At the PBEsol+DMFT level, rock-salt NbC (Fm-3m) shows a maximum PM-phase persistent d-shell moment of 0.034 μB, a largest instantaneous d-shell magnetic moment of 1.652 μB and a m*/m_band of 1.054.

According to PBEsol+DMFT, W2Mo (#63) has a maximum PM-phase persistent d-shell moment of 0.059 μB, a largest instantaneous d-shell magnetic moment of 1.714 μB and a m*/m_band of 1.033.

According to PBEsol+DMFT, NbSiAs (#129) (-2% isotropic strain within the (110) plane) has a maximum PM-phase persistent d-shell moment of 0.000 μB, a largest instantaneous d-shell magnetic moment of 1.698 μB and a m*/m_band of 1.052.

At the PBEsol+DMFT level, Ta4Mo3 (#191) shows a maximum PM-phase persistent d-shell moment of 0.023 μB, a largest instantaneous d-shell magnetic moment of 1.744 μB and a m*/m_band of 1.031.

According to PBEsol+DMFT, CoSn4 (#68) (with the lattice vectors of AuSn4) has a maximum PM-phase persistent d-shell moment of 0.218 μB, a largest instantaneous d-shell magnetic moment of 1.417 μB and a m*/m_band of 1.248.

At the PBEsol+DMFT level, Ni2PdS4 (#65) shows a maximum PM-phase persistent d-shell moment of 0.245 μB, a largest instantaneous d-shell magnetic moment of 1.093 μB and a m*/m_band of 1.491.

At the PBEsol+DMFT level, Mg2LiNi (P4/mmm) (on the lattice of Mg2PdNi) shows a maximum PM-phase persistent d-shell moment of 0.051 μB, a largest instantaneous d-shell magnetic moment of 0.838 μB and a m*/m_band of 1.118.

At the PBEsol+DMFT level, Mg2Nb2Zr (#139) shows a maximum PM-phase persistent d-shell moment of 0.152 μB, a largest instantaneous d-shell magnetic moment of 1.795 μB and a m*/m_band of 1.102.

At the PBEsol+DMFT level, MnMo2Al3 (#65) (remark: not the ground state) shows a maximum PM-phase persistent d-shell moment of 2.535 μB and a largest instantaneous d-shell magnetic moment of 2.990 μB.

According to PBEsol+DMFT, B2 TiRu has a maximum PM-phase persistent d-shell moment of 0.022 μB, a largest instantaneous d-shell magnetic moment of 1.556 μB and a m*/m_band of 1.115.

At the PBEsol+DMFT level, D019 Fe3Sn ([11-20], [0001] shear strain component = +3.6%) shows a maximum PM-phase persistent d-shell moment of 1.911 μB and a largest instantaneous d-shell magnetic moment of 2.394 μB.

According to PBEsol+DMFT, Mg3NiO4 (#221) (+3% axial strain along [110] at fixed cross-section) has a maximum PM-phase persistent d-shell moment of 1.880 μB and a largest instantaneous d-shell magnetic moment of 1.911 μB.

At the PBEsol+DMFT level, MoCoP (#189) shows a maximum PM-phase persistent d-shell moment of 0.137 μB, a largest instantaneous d-shell magnetic moment of 1.742 μB and a m*/m_band of 1.253.

At the PBEsol+DMFT level, Heusler TaCo2Al shows a maximum PM-phase persistent d-shell moment of 0.490 μB, a largest instantaneous d-shell magnetic moment of 1.456 μB and a m*/m_band of 1.878.

According to PBEsol+DMFT, Ti2TaAl3 (Pmmm) has a maximum PM-phase persistent d-shell moment of 0.228 μB, a largest instantaneous d-shell magnetic moment of 1.641 μB and a m*/m_band of 1.180.

At the PBEsol+DMFT level, NiInSn (#46) shows a maximum PM-phase persistent d-shell moment of 0.068 μB, a largest instantaneous d-shell magnetic moment of 0.977 μB and a m*/m_band of 1.171.

According to PBEsol+DMFT, Sc2VZn (#123) (remark: not the ground state) has a maximum PM-phase persistent d-shell moment of 1.684 μB, a largest instantaneous d-shell magnetic moment of 2.541 μB and a m*/m_band of 1.982.

At the PBEsol+DMFT level, CoNi2Ga (#123) (with the lattice vectors of PtNi2Ga) shows a maximum PM-phase persistent d-shell moment of 1.348 μB, a largest instantaneous d-shell magnetic moment of 1.744 μB and a m*/m_band of 4.043.

At the PBEsol+DMFT level, Mn3Rh (#221) (+2.25% isotropic strain within the (001) plane) shows a maximum PM-phase persistent d-shell moment of 1.794 μB, a largest instantaneous d-shell magnetic moment of 2.667 μB and a m*/m_band of 3.912.

According to PBEsol+DMFT, PdAgO2 (Pmmm) (-2% biaxial strain in the (001) plane) has a maximum PM-phase persistent d-shell moment of 0.014 μB, a largest instantaneous d-shell magnetic moment of 0.870 μB and a m*/m_band of 1.014.

According to PBEsol+DMFT, CuSnF6 (#2) (uniaxially strained by -4.5% along [010]) has a maximum PM-phase persistent d-shell moment of 0.970 μB and a largest instantaneous d-shell magnetic moment of 0.987 μB.

According to PBEsol+DMFT, Co3Ga2Ge (#65) ([100], [001] shear strain component = +1.2%) has a maximum PM-phase persistent d-shell moment of 0.315 μB, a largest instantaneous d-shell magnetic moment of 1.378 μB and a m*/m_band of 1.616.

According to PBEsol+DMFT, C54 RuAl2 (at a pressure of 3 GPa) has a maximum PM-phase persistent d-shell moment of 0.000 μB and a largest instantaneous d-shell magnetic moment of 1.399 μB.

At the PBEsol+DMFT level, HfMo5 (P4/mmm) shows a maximum PM-phase persistent d-shell moment of 0.092 μB, a largest instantaneous d-shell magnetic moment of 1.756 μB and a m*/m_band of 1.090.